Compound & Functional & Result \\
\hline
rhombohedral Al$_2$O$_3$ (0001)/hexagonal MoSe$_2$ (0001) interface & r2SCAN+rVV10 with HSE06 band edges & valence offset (film less substrate) -2.50 eV; conduction offset (film less substrate) 4.30 eV \\
tetragonal SrS$_2$ (001) with a cubic CaSe (100) overlayer & r2SCAN+rVV10 & work of separation 0.510 J/m²; shortest distance across 2.95 Å; interface dipole -0.174 eV \\